We ran scalar-relativistic Hartree-Fock on a neutral Re atom interacting with a neutral Tl atom in vacuum (lowest state identified, atoms colliding head-on, vs. initial relative kinetic energy) (remark: not checked against measurements) and found that its distance of closest approach (at 300 eV) is 1.034 Å, its distance of closest approach (at 1000 eV) is 0.786 Å and its distance of closest approach (at 3000 eV) is 0.592 Å.

We ran r2SCAN+rVV10 on an S atom (bonded to 2 H, and to Ti of the surface; donating 2 H bonds to O) of intact adsorbed H2S on clean (101)-oriented anatase-type TiO2 surface (surface coverage 0.86 nm⁻²) and found that its bond length S-H is 1.35 Å, its bond length S-Ti (to the surface) is 2.79 Å, its shortest hydrogen-bond length from H to its acceptor (donated to O) is 2.25 Å and its height above the adsorbate-free surface's top heavy atom is 1.8 Å.

When HCHO* → HCO* + H* on Ir(111) with 2.5 Me-amd per nm² (1.61 nm² cell, Me-amd: N,N'-dimethylacetamidinate) is calculated with harmonic transition-state theory on optB88-vdW//rev-vdW-DF2 (remark: the same calculation in rev-vdW-DF2 missed its lab check on clean surfaces' barriers; any barrier to entering the layer is left out), the log10 of the reaction probability per collision from the gas (300 °C, if the layer doesn't block it) is 0.0.

We ran HSE on oxygen interstitial close to the amorphous Hf0.5Zr0.5O2/amorphous SiO2 interface (d = 1.2 Å from interface 1 into a-Hf0.5Zr0.5O2, bonding: 3 Zr (q = +1), 3 Zr (q = -2)) (remark: one site in one model; a metastable level; includes a wider rearrangement of the stack; the defect moves or rebonds away from this site; this method missed its lab check) and found that its vertical level above valence band of amorphous Hf0.5Zr0.5O2 (charge -1 to -2) is 3.21 eV, its relaxation energy after the vertical transition (charge -1 to -2) is 1.93 eV and its mass-weighted displacement ΔQ between the charge states (-1/-2) is 6.0 amu^½ Å.

We ran LDA on V,N-codoped polar orthorhombic HfO2 (Pca2₁) with V on 12.5% of cation sites and N on 6.25% of anion sites (at zero stress, single quasirandom Hf28V4O60N4 supercell without domain walls, tensor axes: 1 long axis, 3 along P (P = 0 in fluorite)) (remark: not checked against measurements) and found that its piezoelectric constant d33 is -2.8 pm/V, its piezoelectric constant d31 is -31.1 pm/V, its piezoelectric constant d32 is -7.4 pm/V, its piezoelectric constant d15 is -27.5 pm/V, its piezoelectric constant d24 is 0.9 pm/V and its piezoelectric constant d33,f of a clamped film (along c) is -8.73 pm/V.

We ran r²SCAN on Sn on Hf's site next to Ta on Hf's site in monoclinic HfO2 (P21/c) (charge +1) (remark: such values missed their lab check) and found that its initial-state O 1s binding-energy shift from the perfect crystal (one atom 1.1 Å from the defect's centre) is 0.68 eV, its initial-state O 1s binding-energy shift from the perfect crystal (one atom 1.5 Å from the defect's centre) is 0.29 eV, its initial-state O 1s binding-energy shift from the perfect crystal (one atom 2.5 Å from the defect's centre) is 0.77 eV, its initial-state O 1s binding-energy shift from the perfect crystal (one atom 2.6 Å from the defect's centre) is 0.47 eV, its initial-state O 1s binding-energy shift from the perfect crystal (mean over 2 atoms 2.8 Å from the defect's centre) is 0.28 eV and its initial-state O 1s binding-energy shift from the perfect crystal (one atom 3.0 Å from the defect's centre) is 0.58 eV.

When the homogeneous gas-phase protolytic reaction between SiH2Cl2 and CH3CH2OH producing SiH2ClOCH2CH3 and HCl is calculated with PBE0-D3(BJ)//ωB97X-D3(BJ), the reaction enthalpy at 298 K is -11.0 kJ/mol.

When CH2C* → CH2* + C* on Rh(100) is calculated with rev-vdW-DF2 (remark: this method missed its lab check; further bonds break past the saddle), the activation barrier from the adsorbed reactant is 1.11 eV.

When an O atom (bonded to 3 Ga at 1.82 to 1.94 Å) in am-Ga2O3 (non-defective cell, melt-quench realization 6) is calculated with r2SCAN with semicore states (remark: such values missed their lab check; a learned potential made the glass), the quadrupole coupling C_Q of ¹⁷O is 5.30 MHz.

We ran r2SCAN with semicore states on a Ga atom (bonded to 4 O at 1.80 to 1.88 Å) in amorphous Ga-Zn oxide (Ga:Zn = 1:2) (defect-free, quenched sample 7) (remark: such values missed their lab check; a learned potential made the glass) and found that its quadrupole coupling C_Q of ⁷¹Ga is -9.2 MHz.

We ran r2SCAN ΔSCF on r2SCAN+rVV10 geometries on a C atom (bonded to H and 2 C, and to Ni of the surface) of intact adsorbed RuCp2 on clean NiSi(010) (Pnma setting, b the shortest axis) (surface coverage 0.89 nm⁻²) (remark: not checked against measurements; the thin slab distorts; the surface is metastable, as it has a lower form; partly dissociated, with a bond stretched by over 18%) and found that its core-level C 1s binding-energy shift (relative to C bonded to H, 2 C and Ru in gaseous RuCp2, after adding the adsorbate-free surface's work function) is -1.15 eV, its initial-state part of the C 1s shift (relative to C bonded to H, 2 C and Ru in gaseous RuCp2, after adding the adsorbate-free surface's work function) is 1.31 eV and its final-state (screening) part of the C 1s shift (relative to C bonded to H, 2 C and Ru in gaseous RuCp2, after adding the adsorbate-free surface's work function) is -2.46 eV.

When an F atom (in C5HF6O2; bonded to C; one of 6 alike) of reacted hexafluoroacetylacetone (enol) (split into C5HF6O2 (on Zr) and H (on O)) on clean (-111) face of ZrO2 in the monoclinic phase (surface coverage 0.75 nm⁻²) is calculated with r2SCAN ΔSCF on r2SCAN+rVV10 geometries (remark: not checked against measurements; other products may be lower), the core-level F 1s binding-energy shift (relative to F bonded to C in gaseous Hhfac, a mean over 6 such atoms) is -1.22 eV, the initial-state part of the F 1s shift (relative to F bonded to C in gaseous Hhfac, a mean over 6 such atoms) is 0.09 eV and the final-state (screening) part of the F 1s shift (relative to F bonded to C in gaseous Hhfac, a mean over 6 such atoms) is -1.31 eV.